DFT results

compound & symmetry & case & theory & electronic density of states near the Fermi level (within about 0.4 eV) [states/eV per atom] \\
\hline
trigonal Pd25Ge9 & P-3 & platinum-on-palladium substitution (PtPd) (next to 3 Ge and 9 Pd), site fraction 1/25 & HISS & 0.310 \\